{"formula": "Ta6CN2", "sg": "P-31m, No. 162", "case": "point defect C_N^{0}, 27-atom supercell, elemental reference states", "xc": "MACE-MPA-0 (machine-learned potential)", "formation energy [eV]": 0.92}
{"formula": "InAlO3", "sg": "R3c", "case": "(11-20) surface, 7.7 Å film", "xc": "PBEsol", "ionization energy [eV]": 6.62}
{"formula": "TaPO5", "sg": "P4/nmm, No. 129", "xc": "PBEsol", "ΔHf [eV atom⁻¹]": -2.66}
{"formula": "Si3C", "sg": "P3m1, No. 156", "case": "point defect Si_C^{0} (site 1 of 3), supercell of 36 atoms", "xc": "PBE", "average outward breathing displacement of the defect's nearest neighbours [angstrom]": 0.305, "greatest distance moved by any host atom [angstrom]": 0.380}
{"formula": "SbGa2P2As(100) slab", "sg": "Imm2, No. 44", "case": "film thickness 5.9 Å", "xc": "PBEsol", "computed lowest direct band-gap energy E_dir [eV]": 0.337}
{"formula": "Nb4LiNa3N8", "sg": "R-3m, No. 166", "xc": "PBEsol", "volumetric mass density [g/cm^3]": 5.069, "nearest-neighbor distance averaged over all atoms [angstrom]": 2.181, "lattice constant a [angstrom]": 6.200, "unit cell dimension c [angstrom]": 16.52, "average distance from Na to its 6 nearest neighbors [angstrom]": 2.444, "average distance from Li to its 6 nearest neighbors [angstrom]": 2.433}
{"formula": "BaNCSCl(010) slab", "sg": "P21/m, No. 11", "case": "film thickness 6.9 Å", "xc": "RPBE", "ionization energy [eV]": 5.28}
{"formula": "La2B3C", "sg": "Amm2", "xc": "r2SCAN+SOC", "DOS within ~0.4 eV of EF [states/eV per atom]": 0.426}
{"formula": "zinc blende CdSe", "sg": "F-43m, No. 216", "xc": "PBEsol", "B0 [GPa]": 52, "observed": "CdSe (P63mc): bulk modulus = 53 GPa"}
{"formula": "Ti2MnCdO6", "sg": "Pc, No. 7", "xc": "PBEsol", "remark": "not the ground state", "lattice constant a [angstrom]": 5.192, "cell length b [angstrom]": 5.353, "unit cell dimension c [angstrom]": 9.184}
{"formula": "NiIrGe2", "sg": "Pmn21, No. 31", "xc": "PBE", "lattice constant a [angstrom]": 3.626, "cell length b [angstrom]": 5.384, "unit cell dimension c [angstrom]": 6.136, "volumetric mass density [g/cm^3]": 10.98, "nearest-neighbor distance averaged over all atoms [angstrom]": 2.428, "minimum nearest-neighbour distance [angstrom]": 2.427}
{"formula": "Ni5PtMn2", "sg": "P4/mmm, No. 123", "case": "point defect V_Ni^{0} (next to 4 Mn, 6 Ni and 2 Pt), 32-atom supercell, elemental reference states", "xc": "PBEsol", "formation energy [eV]": 1.96}
{"formula": "MoNbN2", "sg": "Pmm2, No. 25", "xc": "PBE", "DOS within ~0.4 eV of EF [states/eV per atom]": 0.391}
{"formula": "ZnMgO2", "sg": "R-3m, No. 166", "xc": "PBE", "computed largest eigenvalue gap in the neighborhood of the Fermi level [eV]": 2.695, "computed energy gap between occupied and unoccupied states [eV]": 2.695, "observed": "Mg0.5Zn0.5O (alloy): band gap = 4.5 eV (film, metastable solid solution)"}
{"formula": "In3Te4", "sg": "R-3m", "case": "sheet, 1 layer", "xc": "LDA (VWN)", "DOS within ~0.2 eV of EF [states/eV per atom]": 0.203}
{"formula": "SnC3Si12", "sg": "I-4m2, No. 119", "xc": "LDA", "volumetric mass density [g/cm^3]": 3.134, "nearest-neighbor distance averaged over all atoms [angstrom]": 2.070, "lattice constant a [angstrom]": 7.224, "unit cell dimension c [angstrom]": 9.986, "average distance from Sn to its 4 nearest neighbors [angstrom]": 2.424, "average distance from C to its 4 nearest neighbors [angstrom]": 2.012}